DFT results

the second intermediate in the aqueous oxidation of the Al-As bond of Al(OH)2(H2O)-AsH2 (a cluster model of AlAs) by H2O2 (3 further explicit waters, etchant at 1 mol/L, multistep oxidation; at this point: with the bond whole and a new group other than water on the metal) was studied in ωB97M-V/SMD//B3LYP-D4, where its Al-As Wiberg bond order (bond to the leaving group) equals 0.86, its q_IAO(central Al) equals 1.30 e and its IAO-derived partial atomic charge on the As being displaced equals -0.28 e.